DFT results

Crystal	Case	Theory	Remark	Result
GaEt3 adsorbed on fluorinated bixbyite Y2O3(111), with 3.1 bridging F per nm²	coverage 0.52 per nm², intact	ωB97M-V//r2SCAN+rVV10	not checked against measurements	energy of adsorption, negative when adsorption is favorable -1.99 eV
CH$_{3}$CH$_{2}$NHCH$_{3}$ adsorbed on CoSi$_{2}$(110) exposing both Co and Si atoms	-	optB88-vdW//rev-vdW-DF2	the same calculation in rev-vdW-DF2 missed its lab check	E$_{ad}$ (negative = bound) -1.31 eV; formation energy relative to CH$_{4}$(g), NH$_{3}$(g) and H$_{2}$(g) 1.12 eV
CoCp(CO)2 adsorbed on a free monolayer of WS2	coverage 0.72 per nm², intact	HSE06-D3//r2SCAN+rVV10	not checked against measurements	energy of adsorption, negative when adsorption is favorable -0.75 eV
CoCp2 adsorbed on bare β-Si3N4(0001)	coverage 0.67 per nm², intact	r2SCAN+rVV10	not checked against measurements; partly dissociated, with a bond stretched by over 18%; the surface is metastable, as it has a lower form	energy of adsorption, negative when adsorption is favorable -4.04 eV